Simulation summary

## monoclinic Y2CoGe3 [Cm]
DFT-LDA results
remark: doubtful: it includes the strain energy of another functional's geometry
energy of formation: -0.73 eV/atom

## tetragonal K4GaBr5 [I4]
rSCAN results
mean electron mass: 0.62 m_e

## Zn2HfSiO6 [R3]
GGA-PBEsol results
elastic constant C13: 143.1 GPa
elastic constant C33: 282.2 GPa
elastic constant C44: 107.2 GPa
Poisson's ratio (Hill average): 0.293
longitudinal speed of sound in a polycrystal: 7.069 km/s
transverse speed of sound in a polycrystal: 3.824 km/s

## trigonal SrInFeF6 [P3m1], fixed BaInFeF6 cell
HSE results
net moment: 0.56 μB/atom

## monoclinic Ag2HgCl2Br2 [C2]
r²SCAN results
shortest distance from Br to its first shell of neighbours: 2.609 Å
longest distance from Br to its first shell of neighbours: 2.740 Å

## tetragonal Ba2Co2OSe2F2 [I4/mmm]
GGA-PBEsol results
volume: 17.7 Å³/atom

## cubic ScZrRuPt [F-43m], +2% biaxial strain parallel to (001), zero out-of-plane strain
BLYP results
density of states within about 0.2 eV of the Fermi level: 0.785 states/eV per atom
mean Fermi velocity: 4.286 10⁵ m/s
energy relative to the unstrained cell: 12.23 meV/atom
mean in-plane stress, positive in tension: 5.270 GPa

## orthorhombic AuAg4 [Immm]
EAM (force field) results
volume: 16.9 Å³/atom

## rhombohedral B7P2Bi3Sb2 [R3m], pressurized to 5 GPa
Hartree-Fock results
volume: 16.9 Å³/atom

## rhombohedral Pb4CdSTe4 [R3m], sheared by +3.6% between the [11-20] and [1-100] axes
rev-vdW-DF2 results
energy relative to the unstrained cell: 2.116 meV/atom
shear stress: 0.563 GPa

## MgHg4STe4 [Imm2]
GGA-PBEsol results
lowest optical phonon at the zone centre (negative if imaginary): 13.88 cm⁻¹

## Mg4SeO3 [Pm-3m]
PET-OMAD-S (machine-learned potential) results
volume: 12.6 Å³/atom